Calculated properties

Q: What does r2SCAN give for La12Co6Ga (Im-3)?
A: The E_f is -0.06 eV per atom.

Q: What does r2SCAN give for HfMoMn (Imma)?
A: The ρ is 11.07 g/cc, the signed distance to the hull of all other phases (positive above) is 44 meV/atom, the cohesive energy (E_coh) is 5.23 eV per atom and the total DOS at the Fermi energy is 0.60 per eV per atom.

Q: What does r²SCAN+U+rVV10 give for orthorhombic TaO5P (P2_12_12_1) (ISPIN = 1)?
A: The ρ is 4.92 g/cc.

Q: What does r²SCAN+rVV10 give for the (010) facet of monoclinic NbNaS6 (Cc)?
A: The ionization energy is 5.11 eV.